Simulation summary

* HfF2I2 in Cmmm, +1.6% uniaxial strain along [100]: HSE06@PBE calculated smallest direct gap 2.956 eV
* C₅Hf₂Si₃ in R3m, no. 160: revTPSS mean electron mass 0.69 m_e
* Hf₃N₈Si₃ in R3, no. 146, uniaxially strained by +1.5% along [11̄00]: CHGNet 0.3.0 (machine-learned potential) volume 12 Å³/atom
* MgPtZn in Imma, no. 74: SevenNet-l3i5 (machine-learned potential) lowest optical phonon at the zone centre (negative if imaginary) 36.94 cm⁻¹
* HfSi₄Ti₂W in Pm, no. 6: SCAN density of states within about 0.2 eV of the Fermi level 0.499 states/eV per atom
* TiWSiGe in Pmm2: DFT-PBEsol density of states within about 0.2 eV of the Fermi level 0.424 states/eV per atom
* MoSe₄Ta in P6̄m2, no. 187: r2SCAN+D3(BJ) density of states within about 0.2 eV of the Fermi level 0.393 states/eV per atom
* MoS₄Ta in P6̄m2, no. 187: r2SCAN+rVV10 density of states within about 0.2 eV of the Fermi level 0.373 states/eV per atom